DFT results

With r2SCAN meta-GGA, we obtain for intermetallic Cu2AgIn [P4/mmm, tetragonal] (remark: doubtful: it includes the strain energy of another functional's geometry) a ΔEf of 0.04 eV/atom. Calculations on intermetallic Y2Ag2MgSn [P3m1, trigonal] (superlattice period 1 + 1) with r2SCAN meta-GGA yield a ΔEf of -0.40 eV/atom. Calculations on SSe2TeZn4 [Pm, monoclinic] (superlattice period 1 + 1) with optB88-vdW yield a ΔEf of -0.61 eV/atom. Calculations on PbSSeSn [P4/mmm, tetragonal] with rev-vdW-DF2 yield a ΔEf of -0.57 eV/atom.